Computed values

- hexagonal As4 Ba3 Ga1 Na3 in P63mc: the Wannier-Mott model (on r2SCAN's masses and permittivity) (remark: by the Wannier-Mott model) calculated binding energy of the exciton associated with the optical gap 0.03 eV
- orthorhombic Ag2 Ge1 S3 in Cmc21: the Wannier-Mott model (on r2SCAN's masses and permittivity) (remark: by the Wannier-Mott model) calculated binding energy of the exciton associated with the optical gap 0.03 eV
- cubic cadmium pyroantimonate in Fd-3m: the Wannier-Mott model (on r2SCAN's masses and permittivity) (remark: by the Wannier-Mott model) calculated binding energy of the exciton associated with the optical gap 0.17 eV
- orthorhombic barium zirconium selenide in Pnma: the Wannier-Mott model (on r2SCAN's masses and permittivity) (remark: by the Wannier-Mott model) calculated binding energy of the exciton associated with the optical gap 0.02 eV
- rhombohedral lithium indium selenide in R-3m: the Wannier-Mott model (on r2SCAN's masses and permittivity) (remark: by the Wannier-Mott model) calculated binding energy of the exciton associated with the optical gap 0.06 eV